Simulation summary

At the AM05 level, V2SeTe (P-6m2) (remark: not the ground state) shows a density of states within about 0.2 eV of the Fermi level of 0.791 states/eV per atom, a mean Fermi velocity of 1.798 10⁵ m/s, a spin polarisation near the Fermi level of 36.09 % and a largest spin moment on one atom of 1.662 μB.

According to r2SCAN, Ga₆SbBi₅ (#25) ([100] axis strained uniaxially by +1.6%) has a volume of 31.7 Å³/atom.

According to CHGNet 0.3.0 (machine-learned potential), Cr₃NiO₆ (chromium nickel oxide) (#146) (remark: not the ground state) has a shear modulus (Hill average) of 54.48 GPa, a Young's modulus (Hill average) of 144.3 GPa, an elastic constant C11 of 218.6 GPa, an elastic constant C12 of 118.0 GPa, an elastic constant C13 of 103.0 GPa and an elastic constant C33 of 167.3 GPa.

At the PBEsol level, the Ru-Cu-Al compound RuCuAl₄ (#129) (+2% biaxial strain parallel to (001), zero out-of-plane strain) shows a density of states within about 0.4 eV of the Fermi level of 0.436 states/eV per atom.